DFT results

We ran DFT (r2SCAN) on orcelite (Ni5As2) and found that its density of states at the Fermi level is 0.46 per eV per atom.